At the HSE06 on r2SCAN+rVV10 geometries level, N-doped HfS2 (P3̅m1), 5.56% N_S, 1.7×10²¹ cm⁻³ (bulk layered crystal, periodic array of neutral dopants, at the undoped r2SCAN+rVV10 lattice, no spin-orbit coupling) (remark: not checked against measurements) shows a Fermi level below the valence band edge of 0.276 eV and a Fermi level below the conduction band edge of 2.336 eV.

According to r2SCAN with HSE06 band edges, a chromium interstitial (Cr_i) in ordered ZnSe0.25S0.75 (P-43m, no. 215) (an ordered alloy) (remark: a lower state may be missing; such peaks were too low in GaN) has an emission peak if radiative (electron capture at charge +2) of 1.51 eV.

At the r2SCAN+rVV10 level, a nickel interstitial (Ni_i) in 2H-MoTe2 (remark: a lower state may be missing) shows a unpaired electrons (charge +1) of 1, a unpaired electrons (charge 0) of 0.0 and a local moment on the Ni atom (charge +1, in its PAW sphere) of 0.30 μB.

According to TASK, a Si vacancy near the interface of HfO2/SiO2 on Si(001) (3.0 Å into the Si from interface 1, the upper (001) face of Si against SiO2) (remark: one site in one model; a nearby site is lower; a lower state of another sort isn't counted; the same calculation in HSE06 missed its lab check) has a transition level above valence band of Si (0/-1) of 0.55 eV and a transition level above valence band of Si (-1/-2) of 0.68 eV.

At the RPBE//r2SCAN+rVV10 level, the reaction F* + H* → HF(g) (recombinative desorption) at the two atoms of one dimer (Ge-F and Ge-H) on clean Ge(001)-(2×1) apart from the reaction site (2.56 nm² cell) (remark: not checked against measurements) shows a reaction energy (to the separated products) of 1.02 eV, a reaction energy (to the adsorbed products, before desorption) of 1.01 eV and a desorption energy of the gaseous product of 0.01 eV.

At the PBE0-D3(BJ) on r2SCAN+rVV10 geometries level, the reaction Zn-O + HF → Zn-F + H-O of one molecule with one Zn-O bond in vitreous Zn2SiO4 (at one 1.95 Å bond picked as typical, with the attacked Zn bonded to 4 O, and the leaving O to 1 Si and 2 Zn at angles of 109° and 135° to the bond) (remark: barely checked against measurements; a learned potential made the glass; other bonds change too; probably about 0.2 eV too low, to judge by coupled cluster on molecules; the search is unsure in glasses with a metal; the attacked bond doesn't fully break; a higher saddle may lie on the way) shows a transition-state energy (relative to the free gas and the empty glass) of 0.85 eV.

At the HISS level, Al_Ga near the a-Al2O3/a-InGaZnO4 interface (0.3 Å into the amorphous InGaZnO4 from interface 2, at a site bonded to 5 O, Fermi level at the VBM of amorphous InGaZnO4, against fcc Al and α-Ga) (remark: one site in one model; a hybrid's energy for a metal is a doubtful reference; not checked against measurements) shows a formation energy (charge +1) of -4.70 eV and a formation energy (charge 0) of -2.89 eV.

At the ωB97M-V//r2SCAN+rVV10 level, the reaction Cu* + Cl* + en(g) → Cu vacancy + CuCl(en)(g) (en = ethylenediamine) at a top Cu atom (originally bonded to 3 Cl) on CuCl(110) (1.60 nm² cell) (remark: not checked against measurements; the whole slab distorted, so it may not be the real surface) shows an overall reaction energy per atom removed of 0.82 eV.